Calculated properties

| Formula | Symmetry | Case | Method | Result |
|---|---|---|---|---|
| chalcopyrite cadmium tin arsenide | - | Cd 3d core electrons, reference: cadmium, in space group 194 | r2SCAN | core-electron binding energy (CEBE) measured from the Fermi level 404.50 eV; core-level ΔE$_{b}$ -0.70 eV; initial-state core-level shift -1.10 eV; screening contribution to the core-level shift 0.40 eV |
| cubic MoAl$_{12}$ | Im$\bar{3}$ | Mo 3d5/2 core electrons | HSE06 | core-electron binding energy (CEBE) measured from the Fermi level 225.63 eV |
| tetragonal Cu$_{2}$HgSnS$_{4}$ | I$\bar{4}$2m | Hg 4f core electrons, reference: mercury, in space group 166 | r2SCAN | core-electron binding energy (CEBE) measured from the Fermi level 100.03 eV; core-level ΔE$_{b}$ 0.13 eV; initial-state core-level shift -0.17 eV; screening contribution to the core-level shift 0.31 eV |
| YbFe4Sb12 | Im-3 | Fe 2p core level, reference: LaFePO, in space group 129 | r2SCAN | core-electron binding energy (CEBE) measured from the Fermi level 706.53 eV; core-level ΔE$_{b}$ -0.27 eV; initial-state core-level shift -0.08 eV; screening contribution to the core-level shift -0.18 eV |
| tetragonal zirconium monosulfide | P4/nmm | S 2p core electrons, reference: 2H-TaS2, in space group 194 | r2SCAN | core-electron binding energy (CEBE) measured from the Fermi level 162.94 eV; core-level ΔE$_{b}$ 2.13 eV; initial-state core-level shift 1.98 eV; screening contribution to the core-level shift 0.15 eV |
| cubic MnCu$_{3}$ | Pm$\bar{3}$m | Mn 2p core electrons, reference: ferromagnetic MnP, in space group 62 | r2SCAN | core-electron binding energy (CEBE) measured from the Fermi level 638.90 eV; core-level ΔE$_{b}$ 0.20 eV; initial-state core-level shift -0.28 eV; screening contribution to the core-level shift 0.49 eV |
| cubic Ti$_{7}$MoN$_{8}$ | Fm$\bar{3}$m | Ti 2p core electrons, reference: titanium, in space group 194 | r2SCAN | core-electron binding energy (CEBE) measured from the Fermi level 454.87 eV; core-level ΔE$_{b}$ 1.07 eV; initial-state core-level shift 1.14 eV; screening contribution to the core-level shift -0.07 eV |
| ThCr2Si2-type BaCo$_{2}$As$_{2}$ | - | As 3d core electrons, reference: arsenic, in space group 166 | r2SCAN | core-electron binding energy (CEBE) measured from the Fermi level 40.53 eV; core-level ΔE$_{b}$ -1.17 eV; initial-state core-level shift -1.02 eV; screening contribution to the core-level shift -0.15 eV |